Compound, Symmetry, Method, Formation energy [eV/atom]
double perovskite ReBa₂LiO₆, Fm3̄m, r2SCAN meta-GGA, -2.6
Sn₂GaPd₈, P4/mmm, r2SCAN meta-GGA, -0.5
Pb₃As₂, R3̄m, r2SCAN+rVV10, -0.1
PbSc₃S, Cmcm, r2SCAN meta-GGA, -1.2